Computed values

MoGeSi (space group Cmmm, No. 65) by WC → D(E) averaged from about 0.4 eV below to about 0.4 eV above E_F 0.187 states/eV per atom
HfZr3C4 (space group Cmmm) by PBEsol → D(E) averaged from about 0.4 eV below to about 0.4 eV above E_F 0.160 states/eV per atom
YTaSiGe (space group Pc, No. 7), 2 + 2 superlattice by r2SCAN+rVV10 → D(E) averaged from about 0.4 eV below to about 0.4 eV above E_F 0.322 states/eV per atom
WMoN2 (space group P63/mmc) by r2SCAN → D(E) averaged from about 0.4 eV below to about 0.4 eV above E_F 0.344 states/eV per atom
MoSiC2 (space group P63mc) by PBE → D(E) averaged from about 0.4 eV below to about 0.4 eV above E_F 0.451 states/eV per atom
HfZrSeSTe2 (space group Pm, No. 6), 2 + 2 superlattice by PBE+D3(BJ) → D(E) averaged from about 0.4 eV below to about 0.4 eV above E_F 0.238 states/eV per atom
VTaO4 (space group I-4m2, No. 119) by r2SCAN → D(E) averaged from about 0.4 eV below to about 0.4 eV above E_F 0.228 states/eV per atom, spin polarisation in the vicinity of the Fermi level 89.09 %, maximum atom-resolved spin moment 1.870 μ_B
Ti2Zr2SiGe (space group Amm2, No. 38), 1 + 1 superlattice by LDA (VWN) → D(E) averaged from about 0.4 eV below to about 0.4 eV above E_F 1.126 states/eV per atom
RuPtNi2Ge4 (space group Pm) by revPBE → D(E) averaged from about 0.4 eV below to about 0.4 eV above E_F 0.408 states/eV per atom
Ag2CuSn (space group Pm, No. 6) by PBE → D(E) averaged from about 0.4 eV below to about 0.4 eV above E_F 0.262 states/eV per atom
antiperovskite Ti3AlC by PBE → D(E) averaged from about 0.4 eV below to about 0.4 eV above E_F 0.649 states/eV per atom
TaSiC2 (space group P63mc, No. 186) by PBEsol → D(E) averaged from about 0.4 eV below to about 0.4 eV above E_F 0.339 states/eV per atom
NbWS2Te2 (space group R3m), 2 + 2 superlattice by PBE+D3(BJ) (remark: doubtful) → D(E) averaged from about 0.4 eV below to about 0.4 eV above E_F 0.441 states/eV per atom
ZrHfGe2 (space group Pmmm) by PBEsol → D(E) averaged from about 0.4 eV below to about 0.4 eV above E_F 0.449 states/eV per atom
CoPtGeSi (space group P4mm, No. 99) by SCAN (remark: doubtful) → D(E) averaged from about 0.4 eV below to about 0.4 eV above E_F 0.500 states/eV per atom
PtNiGe2 (space group Pmc21, No. 26) by LDA (VWN) → D(E) averaged from about 0.4 eV below to about 0.4 eV above E_F 0.312 states/eV per atom